DFT results

When the reaction [C2H3O2]* + AlMe3 → Me* + [C2H3O2]AlMe2* (AlMe3 = trimethylaluminium) at a full inhibitor layer of acetic acid (bound by AcOH → C2H3O2* + ½ H2; 7.6 per nm²) on bare ruthenium(0001) (1.57 nm² cell, gas at 10 Pa) is calculated with transition-state theory on optB88-vdW//r²SCAN+rVV10 (remark: not checked against measurements; with estimated vibrations), the Arrhenius activation energy of the reaction from the adsorbed state (250 °C) is 1.78 eV, the log10 of the rate constant of the reaction from the adsorbed state in s⁻¹ (250 °C) is -4.1 and the log10 of the forward rate per site in s⁻¹, ignoring the reverse reaction (250 °C) is -10.4.
We ran transition-state theory on rev-vdW-DF2//r²SCAN+rVV10 on the reaction Mo(NMe2)4 → C8H23MoN4* + H* (by C-H scission, on the surface's metal atoms; Mo(NMe2)4 = tetrakis(dimethylamido)molybdenum) at a full inhibitor layer of acetylacetone (enol) (bound by Hacac → C5H7O2* + ½ H2; 3.4 per nm²) on pristine (100) surface of TiN (1.78 nm² cell, gas at 10 Pa) (remark: not checked against measurements; from a constrained structure, not a true saddle; its electronic state is in doubt; with estimated vibrations) and found that its Arrhenius activation energy of the reaction from the adsorbed state (250 °C) is 3.53 eV, its log10 of the rate constant of the reaction from the adsorbed state in s⁻¹ (250 °C) is -26.0 and its log10 of the reaction probability per collision (250 °C) is -41.0.
We ran transition-state theory on rev-vdW-DF2//r²SCAN+rVV10 on the reaction [C5H7O2]* + Hf(MeCp)2Me2 → Me* + [C5H7O2]Hf(MeCp)2Me (Hf(MeCp)2Me2 = dimethylbis(methylcyclopentadienyl)hafnium) at a full inhibitor layer of acetylacetone (enol) (bound by Hacac + NH2* → C5H7O2* + NH3; 3.4 per nm²) on amorphous Si3N4 with 4.3 NH2 and 4.3 NH per nm² (1.16 nm² cell, gas at 10 Pa) (remark: not checked against measurements; from a constrained structure, not a true saddle; its edge-sharing tetrahedra may be unusually reactive; one patch of a glass that a learned potential made; the slab has a lower form; with estimated vibrations) and found that its Arrhenius activation energy of the reaction from the adsorbed state (250 °C) is 4.34 eV, its log10 of the rate constant of the reaction from the adsorbed state in s⁻¹ (250 °C) is -30.5 and its log10 of the reaction probability per collision (250 °C) is -43.4.
When the reaction EtI → I* + C2H5* (EtI = iodoethane) on amorphous HfO2 with 6.7 OH per nm² (1.19 nm² cell, gas at 10 Pa) is calculated with transition-state theory on ωB97M-V//r²SCAN+rVV10 (remark: r2SCAN+rVV10 missed its lab check on sticking probabilities; one patch of a glass that a learned potential made; with estimated vibrations), the Arrhenius activation energy of the reaction from the adsorbed state (250 °C) is 1.32 eV, the log10 of the rate constant of the reaction from the adsorbed state in s⁻¹ (250 °C) is 0.1, the log10 of the reverse rate constant in s⁻¹ (250 °C) is -5.0 and the log10 of the forward rate per site in s⁻¹, ignoring the reverse reaction (250 °C) is -4.0.
When the reaction [C5H4N]* + Hf(MeCp)2Me(OMe) → Me* + [C5H4N]Hf(MeCp)2(OMe)* (Hf(MeCp)2Me(OMe) = methoxo(methyl)bis(methylcyclopentadienyl)hafnium) at a full inhibitor layer of pyridine (bound by pyridine → C5H4N* + ½ H2; 4.7 per nm²) on bare Cu(111) (1.48 nm² cell, gas at 10 Pa) is calculated with transition-state theory on rev-vdW-DF2//r²SCAN+rVV10 (remark: not checked against measurements; from a constrained structure, not a true saddle; with estimated vibrations), the Arrhenius activation energy of the reaction from the adsorbed state (250 °C) is 5.74 eV, the log10 of the rate constant of the reaction from the adsorbed state in s⁻¹ (250 °C) is -43.7 and the log10 of the reaction probability per collision (250 °C) is -57.7.
We ran transition-state theory on r²SCAN+rVV10 on the reaction O-H* + MoCp2H2 → O-MoH2(C5H5)* + CpH (MoCp2H2 = bis(cyclopentadienyl)dihydridomolybdenum) on monoclinic ZrO2(-111), hydroxylated (4.5 bridging OH per nm²) (1.33 nm² cell, gas at 10 Pa) (remark: this method missed its lab check on sticking probabilities; includes a rearrangement of the surface) and found that its Arrhenius activation energy of the reaction from the adsorbed state (250 °C) is 1.45 eV, its log10 of the prefactor of the reaction from the adsorbed state in s⁻¹ (250 °C) is 12.6 and its log10 of the rate constant of the reaction from the adsorbed state in s⁻¹ (250 °C) is -1.4.
We ran transition-state theory on optB88-vdW//r²SCAN+rVV10 on the reaction O-H* + WF6 → O-WF5* + HF at a full inhibitor layer of bis(dimethylamino)dimethylsilane (bound by SiMe2(NMe2)2 + H* → SiC4H12N* + C2H7N; 1.8 per nm²), less one molecule per cell, on amorphous Al2O3 with 7.2 OH/nm² (1.11 nm² cell, gas at 10 Pa) (remark: not checked against measurements; one patch of a glass that a learned potential made; the slab has a lower form; with estimated vibrations) and found that its Arrhenius activation energy of the reaction from the adsorbed state (400 °C) is 0.68 eV, its log10 of the rate constant of the reaction from the adsorbed state in s⁻¹ (400 °C) is 8.2 and its log10 of the reaction probability per collision (400 °C) is -3.1.
We ran transition-state theory on HSE06-D3(BJ)//r²SCAN+rVV10 on the reaction Ge2H6 → GeH2(GeH3)* + H* on pristine Ge(100) with tilted dimers in a p(2×2) arrangement (1.28 nm² cell, gas at 10 Pa) (remark: r2SCAN+rVV10 missed its lab check on sticking probabilities; a lower path may exist; with estimated vibrations) and found that its Arrhenius activation energy of the reaction from the adsorbed state (250 °C) is 0.63 eV, its log10 of the rate constant of the reaction from the adsorbed state in s⁻¹ (250 °C) is 8.1, its log10 of the reverse rate constant in s⁻¹ (250 °C) is -2.4 and its log10 of the forward rate per site in s⁻¹, ignoring the reverse reaction (250 °C) is 3.2.
When the reaction MoCl5 → MoCl4* + Cl* at a full inhibitor layer of (dimethylamino)trimethylsilane (bound by SiMe3(NMe2) + H* → SiC3H9* + C2H7N; 3.9 per nm²), less one molecule per cell, on amorphous Ta2O5 with 4.7 OH/nm² (1.27 nm² cell, gas at 10 Pa) is calculated with transition-state theory on r²SCAN+rVV10 (remark: not checked against measurements; a higher saddle may lie on the way; an unconfirmed saddle; one patch of a glass that a learned potential made; the slab has a lower form; with estimated vibrations), the Arrhenius activation energy of the reaction from the adsorbed state (400 °C) is 0.69 eV, the log10 of the prefactor of the reaction from the adsorbed state in s⁻¹ (400 °C) is 12.8, the log10 of the rate constant of the reaction from the adsorbed state in s⁻¹ (400 °C) is 7.7 and the log10 of the forward rate per site in s⁻¹, ignoring the reverse reaction (400 °C) is -1.9.
When the reaction O-H* + Ru(tmm)(CO)3 → O-Ru(CO)3(tmm·H)* (Ru(tmm)(CO)3 = tricarbonyl(trimethylenemethane)ruthenium) at a full inhibitor layer of aniline (bound by aniline → C6H6N* + H*; 1.4 per nm²), less one molecule per cell, on SiO2 (amorphous, dried, strained exposed Si, 1.4 free OH/nm²) (1.45 nm² cell, gas at 10 Pa) is calculated with transition-state theory on rev-vdW-DF2//r²SCAN+rVV10 (remark: not checked against measurements; one patch of a glass that a learned potential made; the slab has a lower form; with estimated vibrations), the Arrhenius activation energy of the reaction from the adsorbed state (250 °C) is 0.98 eV, the log10 of the rate constant of the reaction from the adsorbed state in s⁻¹ (250 °C) is 3.1, the log10 of the reverse rate constant in s⁻¹ (250 °C) is 1.4 and the log10 of the forward rate per site in s⁻¹, ignoring the reverse reaction (250 °C) is -5.9.
When the reaction Si-H* + HfCl4 → Si-Cl* + HfHCl3 on Si(100) (2×1) reconstructed surface with every dimer atom capped by one H (1.18 nm² cell, gas at 10 Pa) is calculated with transition-state theory on rev-vdW-DF2//r²SCAN+rVV10 (remark: this method missed its lab check on sticking probabilities), the Arrhenius activation energy of the reaction from the adsorbed state (250 °C) is 1.09 eV, the log10 of the rate constant of the reaction from the adsorbed state in s⁻¹ (250 °C) is 1.5, the log10 of the reverse rate constant in s⁻¹ (250 °C) is 10.7 and the log10 of the reaction probability per collision (250 °C) is -11.7.
We ran transition-state theory on optB88-vdW//r²SCAN+rVV10 on the reaction MoCp2H2 → MoH(C5H5)2* + H* (MoCp2H2 = bis(cyclopentadienyl)dihydridomolybdenum) at a full inhibitor layer of aniline (bound by aniline → C6H6N* + ½ H2; 2.0 per nm²), less one molecule per cell, on bare W(110) (1.48 nm² cell, gas at 10 Pa) (remark: not checked against measurements; an unconfirmed saddle; with estimated vibrations) and found that its Arrhenius activation energy of the reaction from the adsorbed state (250 °C) is 0.07 eV, its log10 of the rate constant of the reaction from the adsorbed state in s⁻¹ (250 °C) is 12.4, its log10 of the reverse rate constant in s⁻¹ (250 °C) is 12.7 and its log10 of the reaction probability per collision (250 °C) is 0.0.